DFT-r2SCAN gives orthorhombic LaRu₂GeC in Cmcm (remark: metallic, and in good metals electrons carry most of the heat) a bulk over shear modulus of 2.48, a longitudinal sound speed of 5.45 km/s, a transverse sound speed of 2.79 km/s, a mean sound speed of 3.13 km/s, a Debye temperature of 365 K and a minimum lattice thermal conductivity of 0.94 W/(m K).
r2SCAN+U+rVV10 predicts that Cs2MnCl2F2 in I4/mmm has a volume of 24.7 Å³/atom.
DFT-r2SCAN gives trigonal SrGeSeO₆ in P3̄1c a mean Bader basin volume (Sr) of 17.4 Å³, a mean Bader basin volume (Ge) of 6.1 Å³, a mean Bader basin volume (Se) of 6.3 Å³ and a mean Bader basin volume (O) of 13.9 Å³.
r2SCAN+U+rVV10 gives triclinic NH₄FeBr₃ in P1 an elastic constant (C44) of 9.7 GPa, an elastic constant (C55) of 3.4 GPa, an elastic constant (C66) of 5.4 GPa, an elastic constant (C14) of 0.0 GPa, an elastic constant (C15) of -2.5 GPa and an elastic constant (C16) of -4.9 GPa.
DFT-r2SCAN predicts that orthorhombic copper manganese hafnium sulfide CuMnHfS₄ in Imma has a nearest neighbours (Cu–S) of 2.29 Å, a nearest neighbours (Mn–S) of 2.43 Å and a nearest neighbours (Hf–S) of 2.51 Å.
r2SCAN+U predicts that sillenite Bi₂₅FeO₄₀ in P23 has a sizes of spin moments (with spin-orbit coupling, Fe) of 3.77 μB and a net spin moment (with spin-orbit coupling) of 4.99 μB per formula unit.
r2SCAN+rVV10 gives the 119Sn nuclear gamma resonance (NGR) spectrum of tetragonal silver mercury tin telluride Ag₂HgSnTe₄ in I4̄2m an isomer shift against CaSnO3 or SnO2 (Sn) of 1.97 mm/s, a quadrupole splitting (Sn) of -0.01 mm/s, a field gradient Vzz (Sn) of 0.151 ×10²¹ V/m² and a field gradient's asymmetry (Sn) of 0.00.
DFT-r2SCAN gives tetragonal ordered CaMg₀.₅Zn₁.₅Ga₂ in P4̄m2 a nearest neighbours (Zn–Ga) of 2.46 Å, a nearest neighbours (Mg–Ga) of 2.66 Å and a nearest neighbours (Ca–Zn) of 3.18 Å.